DFT results

interstitial Ir in amorphous Zn2SiO4, electron chemical potential at midgap
functional: HSE06 on r2SCAN geometries
remark: not checked against measurements; a learned potential made the glass
minimum-energy charge state q: 2 e

interstitial Ga in amorphous Ta2O5, electron chemical potential at midgap
functional: HSE06 on r2SCAN geometries
remark: not checked against measurements; a learned potential made the glass
minimum-energy charge state q: 3 e